Crystal, Space group, System, Method, Remark, ΔEf [eV]
Mo3VS5Se3, P3m1, "neutral vanadium on the molybdenum site (site 2 of 3), 36 atoms per supercell, pure elements as reference", HSE06+D3(BJ), doubtful: it includes the strain energy of another functional's geometry, 0.2
In2AlAs2Sb, P1, "neutral indium vacancy (site 2 of 4), 24 atoms per supercell, pure elements as reference", MACE-MPA-0 (machine-learned potential), -, 1.5
Sc3GaN4, C2/m, "neutral Ga vacancy, 32-atom cell, from the pure elements", r²SCAN, -, 5.9
SnSi3, P3m1, "neutral tin vacancy (site 2 of 3), silicon-rich, 36 atoms/cell", LDA, doubtful: it includes the strain energy of another functional's geometry, 3.7
HfTaW2Si2, Fmm2, "neutral tantalum on the tungsten site, 36 atoms per supercell, pure elements as reference", mBEEF, doubtful: it includes the strain energy of another functional's geometry, -0.8
SrPdRhGe2, P4/nmm, "neutral nitrogen interstitial defect, 30 atoms per supercell, pure elements as reference", SG4, doubtful: it includes the strain energy of another functional's geometry, 0.8
TiMoN, P4/nmm, "neutral nitrogen vacancy, 24 atoms per supercell, pure elements as reference", LAK, doubtful: it includes the strain energy of another functional's geometry, 2.8
CdO (cadmium oxide), P63mc, "neutral cadmium self-interstitial, oxygen-rich, 32 atoms/cell", r2SCAN+D3(BJ), doubtful: it includes the strain energy of another functional's geometry, 4.1
MgRuIrSn, F-43m, "neutral Ru vacancy, 32-atom cell, from the pure elements", MS1, doubtful: it includes the strain energy of another functional's geometry, 0.3
Ga3PAs2, P3m1, "neutral arsenic vacancy (site 1 of 4), 36 atoms per supercell, pure elements as reference", r²SCAN, doubtful, 3.7
BaAl2Sn2, I4/mmm, "neutral Sn-on-Al antisite, 25-atom cell, from the pure elements", GGA-PBEsol, -, 0.2
Si2GeSn, I212121, "neutral germanium vacancy, 32 atoms per supercell, pure elements as reference", PET-MAD-S 1.6 (machine-learned potential), -, 2.5
Eu2SO6, C2/c, "neutral H interstitial, 36-atom cell, from the pure elements", HSE, doubtful: it includes the strain energy of another functional's geometry, 0.4
UNi4Zn, F-43m, "neutral uranium vacancy, 24 atoms per supercell, pure elements as reference", LDA, -, 2.3
KInTe2, I4/mcm, "neutral tellurium self-interstitial, 32 atoms per supercell, pure elements as reference", mBEEF, doubtful: it includes the strain energy of another functional's geometry, 1.4
TiNi9Sb2, P4/mmm, "neutral Ti-on-Ni antisite (site 4 of 4), 48-atom cell, from the pure elements", LDA, doubtful: it includes the strain energy of another functional's geometry, 0.0
Ca2AgIn5, I4/mmm, "neutral hydrogen interstitial defect, 32 atoms per supercell, pure elements as reference", GGA-PBEsol, doubtful: a reported test of magnetic order or of stability may not show what is said of it, 0.1
Sc3In3Ga2N8, C2/m, "neutral indium on the scandium site (site 2 of 2), 48 atoms per supercell, pure elements as reference", r²SCAN, -, 4.5
Rh2Ni5Al7, P2/m, "neutral nickel on the aluminum site (site 4 of 4), 28 atoms per supercell, pure elements as reference", HSE, doubtful: it includes the strain energy of another functional's geometry, 1.9
Ca2PdIn, P4/mmm, "neutral calcium vacancy, 32 atoms per supercell, pure elements as reference", PET-OMat-S (machine-learned potential), doubtful: it relaxed to a cell whose proportions differ from the given one's by over 8%, 0.9
LaV2Si2C, P4/mmm, "neutral vanadium vacancy, 24 atoms per supercell, pure elements as reference", HSE, doubtful: it includes the strain energy of another functional's geometry, 3.0
CdZn2SSe2, I-4m2, "neutral zinc on the cadmium site, 30 atoms per supercell, pure elements as reference", r²SCAN, -, -0.2
Sc8N5, R-3m, "neutral Sc vacancy (site 1 of 4), 52-atom cell, Sc-rich", PET-OMat-S (machine-learned potential), -, 3.0
ScRhNi4, F-43m, "neutral scandium vacancy, 24 atoms per supercell, pure elements as reference", SCAN+rVV10, doubtful: it includes the strain energy of another functional's geometry, 5.3
Ta4Nb2C3, P3m1, "neutral B interstitial, 36-atom cell, from the pure elements", r²SCAN, -, -0.2
MgPb4Se5, C2/m, "neutral selenium vacancy (site 3 of 3), 30 atoms per supercell, pure elements as reference", SevenNet-0 (machine-learned potential), -, 1.6
Mg12PtIn3, P4/mmm, "neutral In vacancy (site 1 of 2), 32-atom cell, from the pure elements", vdW-DF2, doubtful: it includes the strain energy of another functional's geometry, 0.7
Ti5NbRu6, Immm, "neutral titanium vacancy (site 2 of 3), 24 atoms per supercell, pure elements as reference", PET-MAD-S 1.6 (machine-learned potential), -, 3.3
V7Al, Cmmm, "neutral aluminum vacancy, aluminum-rich, 32 atoms/cell", HSE, doubtful: it includes the strain energy of another functional's geometry, 3.6
V2HfTa2C5, R3m, "neutral vanadium vacancy (site 1 of 2), 40 atoms per supercell, pure elements as reference", r²SCAN, -, 4.8
In4Al2P5Sb, P1, "neutral antimony self-interstitial, 48 atoms per supercell, pure elements as reference", LDA, doubtful: it includes the strain energy of another functional's geometry, 3.4
Sc4Pd2CuIn, R-3m, "neutral scandium on the copper site, 32 atoms per supercell, pure elements as reference", r2SCAN+SOC, -, 1.6